Calculated properties

With r²SCAN, we obtain for Si(001)/ScSi(010) heterointerface with As atoms occupying Si sites (0.42×10¹⁴ cm⁻²) (remark: the Fermi level reaches a band edge; an idealized interface; this method failed its lab check) an n-SBH shift relative to the undoped interface of 0.00 eV.
With r²SCAN, we obtain for Si→B substitution at the CoSi(001)/Si(001) junction interface (1.35×10¹⁴ cm⁻²) (remark: an idealized interface; this method failed its lab check) an n-SBH shift relative to the undoped interface of 0.15 eV.
Calculations on Si(001)/WSi2(110) heterointerface with S atoms occupying Si sites (0.56×10¹⁴ cm⁻²) with r²SCAN (remark: an idealized interface; this method failed its lab check) yield an n-SBH shift relative to the undoped interface of 0.05 eV.
Calculations on Zr_Pt at the PtSi(001)/Si(001) interface (0.84×10¹⁴ cm⁻²) with r²SCAN (remark: the Fermi level reaches a band edge; an idealized interface; this method failed its lab check) yield an n-SBH shift relative to the undoped interface of -0.09 eV.
With r²SCAN, we obtain for Be in place of Ga at the interface of Pt(311) on GaN(10-10) (2.02×10¹⁴ per cm²) (remark: an idealized interface; this method failed its lab check on Si and Ge) an n-SBH shift relative to the undoped interface of 0.02 eV.
With r²SCAN, we obtain for Pt_Co substitutional defect at the interface between CoSi2(001) and Si0.5Ge0.5(001) (1.62×10¹⁴ cm⁻²) (remark: an idealized interface; this method failed its lab check) an n-SBH shift relative to the undoped interface of -0.12 eV.
Calculations on Zr in place of Ti at the interface of C49-TiSi2(021) on Si(110) (1.19×10¹⁴ per cm²) with HSE06 (remark: an idealized interface; the same calculation in r2SCAN failed its lab check) yield an n-SBH shift relative to the undoped interface of -0.04 eV.
With HSE06, we obtain for Ti5Si3(0001) contact on Si0.5Ge0.5(111) with C at the Ge or Si site of the interface (1.88×10¹⁴ cm⁻²) (remark: another sort of site lies lower; a lone dopant may differ; an idealized interface; the same calculation in r2SCAN failed its lab check) an n-SBH shift relative to the undoped interface of -0.09 eV.
Calculations on As in place of Si at the interface of Ag(111) on Si(111) (0.65×10¹⁴ per cm²) with r²SCAN (remark: an idealized interface; this method failed its lab check) yield an n-SBH shift relative to the undoped interface of -0.02 eV.
With r²SCAN, we obtain for Zr in place of Mo at the interface of MoSi2(001) on Si(110) (1.59×10¹⁴ per cm²) (remark: an idealized interface; this method failed its lab check) an n-SBH shift relative to the undoped interface of -0.05 eV.
Calculations on Cl in an interstitial position at the interface of a C54-phase TiSi2(311) film with Si(111) (1.3×10¹⁴ cm⁻²) with r²SCAN (remark: another sort of site lies lower; an idealized interface; this method failed its lab check) yield an n-SBH shift relative to the undoped interface of 0.00 eV.
With r²SCAN, we obtain for Zn-for-Ga substitution at the HfN(111)/GaN(0001) interface (0.71×10¹⁴ cm⁻²) (remark: another sort of site lies lower; an idealized interface; this method failed its lab check on Si and Ge) an n-SBH shift relative to the undoped interface of 0.21 eV.
Calculations on nitrogen substituting for silicon at the Al(001)/Si(001) interface (1.69×10¹⁴ cm⁻²) with r²SCAN (remark: another sort of site lies lower; a lone dopant may differ; an idealized interface; this method failed its lab check) yield an n-SBH shift relative to the undoped interface of -0.20 eV.
With r²SCAN, we obtain for Si in place of Ge at the interface of NiGe(010) on Ge(001) (1.55×10¹⁴ per cm²) (remark: the Fermi level reaches a band edge; an idealized interface; this method failed its lab check) an n-SBH shift relative to the undoped interface of 0.00 eV.
Calculations on As-doped type-B CoSi2/Si(111) interface (As on Si site) (0.65×10¹⁴ cm⁻²) with r²SCAN (remark: an idealized interface; this method failed its lab check) yield an n-SBH shift relative to the undoped interface of -0.11 eV.
Calculations on Si(111)/TiSi(001) heterointerface with C atoms occupying Si sites (0.49×10¹⁴ cm⁻²) with r²SCAN (remark: another sort of site lies lower; an idealized interface; this method failed its lab check) yield an n-SBH shift relative to the undoped interface of 0.00 eV.
Calculations on fluorine substituting for oxygen at the Pt(110)/β-Ga2O3(100) interface (0.94×10¹⁴ cm⁻²) with r²SCAN (remark: an idealized interface; this method failed its lab check on Si and Ge) yield an n-SBH shift relative to the undoped interface of -0.15 eV.
Calculations on interfacial fluorine interstitial in the CoSi2(001)/Si0.5Ge0.5(001) contact (0.81×10¹⁴ cm⁻²) with r²SCAN (remark: another sort of site lies lower; an idealized interface; this method failed its lab check) yield an n-SBH shift relative to the undoped interface of -0.02 eV.
Calculations on Si(111)/IrSi(001) heterointerface with Al atoms occupying Si sites (1.3×10¹⁴ cm⁻²) with r²SCAN (remark: another sort of site lies lower; an idealized interface; this method failed its lab check) yield an n-SBH shift relative to the undoped interface of -0.09 eV.
Calculations on C-for-N substitution at the HfN(111)/GaN(0001) interface (2.85×10¹⁴ cm⁻²) with HSE06 (remark: carriers limit the shift; a lone dopant may differ; an idealized interface; the same calculation in r2SCAN failed its lab check on Si and Ge) yield an n-SBH shift relative to the undoped interface of 0.12 eV.
Calculations on germanium substituting for silicon at the Al(001)/Si(001) interface (0.42×10¹⁴ cm⁻²) with r²SCAN (remark: an idealized interface; this method failed its lab check) yield an n-SBH shift relative to the undoped interface of 0.00 eV.
With HSE06, we obtain for Pt in place of Pd at the interface of Pd(001) on GaAs(001) (1.56×10¹⁴ per cm²) (remark: a coarse k-mesh; this method puts another site lower; an idealized interface; the same calculation in r2SCAN failed its lab check on Si and Ge) an n-SBH shift relative to the undoped interface of 0.03 eV.
With r²SCAN, we obtain for H in an interstitial site at the interface between ScSi(010) and the Si(001) substrate (0.42×10¹⁴ cm⁻²) (remark: the Fermi level reaches a band edge; an idealized interface; this method failed its lab check) an n-SBH shift relative to the undoped interface of 0.00 eV.
Calculations on Zn in place of Ga at the interface of Al(001) on GaAs(001), ending in As (1.56×10¹⁴ per cm²) with r²SCAN (remark: an idealized interface; this method failed its lab check on Si and Ge) yield an n-SBH shift relative to the undoped interface of 0.44 eV.